Formula	Symmetry	Case	Method	Result
rhombohedral NbTi$_3$C$_2$N$_2$	R3m	-4.5% strain along [11-20], no Poisson relaxation	vdW-DF-cx	density of states within about 0.2 eV of the Fermi level 0.352 states/eV per atom
trigonal TiSTe	P3m1	under biaxial strain of +1.2% in the (0001) plane	TASK	density of states within about 0.2 eV of the Fermi level 0.314 states/eV per atom
VCo2Pb	Fm-3m	-	PBEsol	density of states within about 0.2 eV of the Fermi level 1.201 states/eV per atom; mean Fermi velocity 1.362 10⁵ m/s; spin polarisation near the Fermi level 55.80 %; shear modulus (Hill average) 51.47 GPa; Young's modulus (Hill average) 141.0 GPa; elastic constant C11 217.7 GPa
orthorhombic In$_4$PSb$_3$	I222	-	optB88-vdW	density of states within about 0.2 eV of the Fermi level 0.396 states/eV per atom